Calculated properties

reaction RhCp(CO)2* + O* → RhCp(CO)* + CO2* on Rh(100) by harmonic transition-state theory on rev-vdW-DF2 (remark: this method missed its lab check on barriers; a ligand is bound by another atom than usual; an adsorbate's ring lies on the surface, and has nearly left its metal; only an estimate, as no saddle converged) -> log10 of the backward rate constant in s⁻¹ (300 °C, per site at unit coverages) 5.7